According to HSE06 on r2SCAN geometries, an H atom (neighbours Zn at 1.76 Å (which has 4 O), Zn at 1.85 Å (4 O); nearest O at 2.41 and 2.43 Å) with the most spin in its sphere at interstitial H (charge 0; as H on metal; nearest metals Zn at 1.8 Å, Zn at 1.8 Å, In at 3.6 Å, In at 3.6 Å and Zn at 3.6 Å) in amorphous In-Zn-O with In:Zn = 1:1 (remark: a learned potential made the glass; this form is never the stable one in HSE06) has an isotropic hyperfine coupling a_iso(¹H) of 920 MHz, a weakest principal hyperfine coupling to the hydrogen-1 nucleus of 919 MHz, an intermediate-magnitude principal value of the ¹H hyperfine tensor of 920 MHz and a ¹H hyperfine coupling tensor principal component (largest in magnitude) of 922 MHz.